Calculations on Hf on Al's site next to interstitial O in α-Al2O3 (space group R-3c) (charge 0, spin 1/2, about C1 symmetry, nucleus: O with 2 O at 1.88 to 2.12 Å, 2 Al at 1.89 to 1.91 Å and 1 Hf at 2.08 Å, part of the defect, 1.88 Å from the atom with the most spin) with r2SCAN on HSE06 geometries (remark: this charge is never the stable one; in a test radical the isotropic part was over 25% off the all-electron value) yield an isotropic hyperfine interaction with the oxygen-17 nucleus of -130 MHz and a ¹⁷O anisotropic hfi parameter (A∥ − a)/2 of -69.4 MHz.
With PBEsol on HSE06 geometries, we obtain for zirconium-site vanadium in monoclinic ZrO₂ (charge +2, spin 1/2, about C1 symmetry, nucleus: O with 3 Zr at 2.15 to 2.22 Å and 1 O at 2.42 Å, with the most spin) (remark: a lower, rearranged state exists) an isotropic hyperfine interaction with the oxygen-17 nucleus of -25.4 MHz, a ¹⁷O anisotropic hfi parameter (A∥ − a)/2 of -86.4 MHz, a CQ(¹⁷O) of -8.11 MHz and a Voronoi atomic spin population ρ of 0.566 electrons.